Simulation summary

* 4H-SiC (P6<sub>3</sub>mc), Mg incorporated on the Si sublattice neighboring Ti incorporated on the Si sublattice, on a hexagonal Si lattice site and a quasi-cubic Si lattice site, respectively, total spin moment 3 μB in the +1 charge state and 2 μB in the 0 charge state: DFT (r2SCAN) (remark: the spin is unsure; the pair isn't bound at some charges; one charge would lose its carrier to a band; such values missed their lab check) PL FWHM (0 K, electron capture, initial charge +1) 0.31 eV
* alpha-Al<sub>2</sub>O<sub>3</sub>, Re incorporated on the Al sublattice, μ<sub>tot</sub>(q = +3) = 1 μB, μ<sub>tot</sub>(q = +2) = 2 μB: HISS (remark: such values missed their lab check) PL FWHM (0 K, electron capture, initial charge +3) 0.76 eV